## cubic lutetium(III) fluoride [Pm3̄m, No. 221], neutral fluorine interstitial, 32-atom cell, Lu-rich
DFT-PBEsol results
ΔEf: 5.85 eV

## tetragonal nickel gallium silicide Ni₂GaSi [P4/mmm, No. 123]
DFT-PBEsol results
bulk modulus B: 177 GPa

## orthorhombic Ba-Pd-Ga compound BaPd₅Ga₂ [Immm, No. 71]
DFT-HSE06 results
remark: doubtful: it includes the strain energy of another functional's geometry
E_form: -0.79 eV/atom

## trigonal zirconium tungsten molybdenum sulfide ZrWMo₂S₈ [P3m1, No. 156], bismuth atom occupying a zirconium lattice site, 1 in 4
DFT-r2SCAN results
mean density of states in a window of roughly ±0.4 eV centred on EF: 0.123 states/eV per atom

## rhombohedral GeBi₂Te₄ [R3̄m, No. 166]
revPBE0 results
calculated largest spacing between adjacent energy levels near the Fermi level: 1.558 eV
calculated energy gap between occupied and unoccupied states: 1.558 eV
experiment: band gap 0.18 eV

## CsBeF3 [P212121], (100) surface, 9.6 Å film
DFT-r2SCAN results
calculated direct gap Eg,dir: 6.873 eV

## RuNi8 [I4/mmm], (101) surface, 12.7 Å film
HSEsol results
remark: doubtful: it includes the strain energy of another functional's geometry
surface formation energy: 2.27 J/m2

## trigonal AlB₂P₃ [P3m1, No. 156], selenium atom occupying a phosphorus lattice site (site 4 of 6), 1 in 18
MS2 results
remark: doubtful: it includes the strain energy of another functional's geometry
substitution energy: 0.94 eV

## orthorhombic cadmium mercury sulfide CdHgS₂ [Pna2₁, No. 33], (100)-oriented surface, 3.6 Å film
DFT-HSE06 results
calculated direct gap Eg,dir: 2.292 eV

## TiTa2NbMo4 [R-3m]
MACE-MPA-0 (machine-learned potential) results
E_form: -0.14 eV/atom

## orthorhombic Nb-Ta-Mo compound NbTa₄Mo₄ [Imm2, No. 44]
DFT-PBEsol results
volume per atom: 16.5 Å^3/atom

## NbSe5 [Cmcm], sheet, 2 layers
BEEF-vdW results
calculated E_gap: 0.00 eV

## monoclinic cesium tetrafluoroarsenite [C2, No. 5], (100)-oriented surface, 7.6 Å film
DFT-r2SCAN results
surface formation energy: 0.10 J/m2

## tetragonal Rb₂SiH₅F [I4mm, No. 107], (100)-oriented surface, 11.4 Å film
DFT-PBEsol results
surface formation energy: 0.20 J/m2

## trigonal In-Au-Sn-Bi compound In₄Au₃SnBi [P3m1, No. 156]
r²SCAN+SOC results
mean density of states in a window of roughly ±0.4 eV centred on EF: 0.339 states/eV per atom

## tetragonal iron aluminum silicide Fe₄AlSi₃ [P4/mmm, No. 123]
DFT-r2SCAN results
cell parameter a: 3.883 angstrom
c-axis lattice parameter: 5.505 angstrom

## rhombohedral Cu-Al compound Cu₃Al₄ [R3m, No. 160]
EAM (force field) results
bulk modulus B: 142 GPa

## tetragonal Zr₃GeO₈ [I4̄2m, No. 121], carbon atom occupying an oxygen lattice site (4-fold site), 1 in 16
PBEsol+SOC results
total magnetic moment per cell: 2 Bohr magnetons
maximum atom-resolved spin moment: 0.723 Bohr magnetons
magnitude of the largest atomic orbital magnetic moment: 0.001 Bohr magnetons

## tetragonal SrLa₂S₂F₄ [I4/mmm, No. 139], (100)-oriented surface, 8.0 Å film
DFT-HSE06 results
electron affinity (EA): 2.05 eV

## monoclinic scandium gallium aluminum nitride Sc₂Ga₃AlN₆ [C2/m, No. 12]
DFT-r2SCAN results
remark: doubtful
direction-averaged hole mass mh (harmonic mean): 1.035 m0

## BaPbTiSnO6 [Pmmm]
DFT-PBEsol results
bulk modulus B: 171 GPa

## orthorhombic Ca-Pt-Al compound CaPtAl [Pbcm, No. 57], (010)-oriented surface, 11.3 Å film
DFT-PBEsol results
remark: doubtful
mean density of states in a window of roughly ±0.2 eV centred on EF: 0.484 states/eV per atom

## Sb6S2Te7 [C2/m], (100) surface, 8.3 Å film
DFT-HSE06 results
mean nearest-neighbour distance: 2.677 angstrom
height difference between the highest and lowest nuclei in the film: 7.319 angstrom
shortest interatomic contact: 2.446 angstrom

## triclinic Ti₂SnS₂SeTe₃ [P1, No. 1]
r²SCAN+D3(BJ) results
calculated E_gap: 0.00 eV